Calculated properties

Calculations on RbMg4P2Bi [R-3m, No. 166] with GGA-PBEsol yield a formation energy of -0.49 eV per atom.
Calculations on intermetallic MnFePt2Ni8 [C2/m, No. 12] with r²SCAN+rVV10 yield a formation energy of -0.18 eV per atom.
With LDA, we obtain for GePb3C3Sn [Cm, No. 8] a formation energy of 1.12 eV per atom.
With GGA-PBEsol, we obtain for sodium tantalum selenide (NaTaSe2) [P-6m2, No. 187] a formation energy of -0.94 eV per atom.
Calculations on magnesium cadmium mercury selenide (MgCdHgSe3) [Imm2, No. 44] with r²SCAN yield a formation energy of -0.82 eV per atom.
Calculations on SiSbSe3 [R-3, No. 148] with optB86b-vdW yield a formation energy of -0.33 eV per atom.
Calculations on intermetallic CaRhGa3 [I4mm, No. 107] with HSE (remark: doubtful: it includes the strain energy of another functional's geometry) yield a formation energy of -0.61 eV per atom.
Calculations on vanadium niobium carbide (V2Nb4C3) [P-3m1, No. 164] with PET-OMAD-S (machine-learned potential) yield a formation energy of -0.50 eV per atom.
With HSE, we obtain for Ca2HgNP [P4/mmm, No. 123] a formation energy of -0.55 eV per atom.
With GGA-PBEsol, we obtain for SiCO4 [C2221, No. 20] a formation energy of -1.92 eV per atom.
Calculations on CsLiHgS2 [I-4m2] with HSE yield a formation energy of -0.97 eV per atom.
Calculations on PbCd4S3Se2 [C2/m, No. 12] with GGA-PBEsol yield a formation energy of -0.53 eV per atom.
With MACE-MPA-0 (machine-learned potential), we obtain for lithium calcium aluminum oxide (LiCa2AlO4) [I-42m, No. 121] (remark: doubtful: it relaxed to a cell whose proportions differ from the given one's by over 8%) a formation energy of -2.83 eV per atom.
With PET-OMat-S (machine-learned potential), we obtain for intermetallic Co3Ni5 [P2/m, No. 10] a formation energy of 0.00 eV per atom.
With MACE-MPA-0 (machine-learned potential), we obtain for lutetium manganese silicide (LuMn2Si2) [I4/mmm, No. 139] a formation energy of -0.66 eV per atom.
With GGA-PBEsol, we obtain for magnesium cadmium mercury oxide (MgCd2HgO4) [R3m, No. 160] a formation energy of -1.19 eV per atom.
With GGA-PBEsol, we obtain for tin silicide (SnSi5) [I-4m2, No. 119] a formation energy of 0.09 eV per atom.
With PET-OMat-S (machine-learned potential), we obtain for intermetallic Mo2RhNi [Pmmm, No. 47] a formation energy of -0.08 eV per atom.
Calculations on LuScSi2O7 [C2] with GGA-PBEsol yield a formation energy of -3.26 eV per atom.
Calculations on magnesium cadmium vanadium oxide (MgCdVO4) [Cm, No. 8] with GGA-PBEsol yield a formation energy of -2.00 eV per atom.
Calculations on intermetallic Nb3Co [Fm-3m, No. 225] with RPA@r²SCAN yield a formation energy of 0.02 eV per atom.
With LDA, we obtain for Y2Sc2Se3S [Pm, No. 6] (remark: doubtful: it includes the strain energy of another functional's geometry) a formation energy of -1.92 eV per atom.
Calculations on LuInOS [Cmme, No. 67] with WC (remark: doubtful: it includes the strain energy of another functional's geometry) yield a formation energy of -1.89 eV per atom.
Calculations on Be2TeS [P2/m] with mBEEF (remark: doubtful: it includes the strain energy of another functional's geometry) yield a formation energy of -0.69 eV per atom.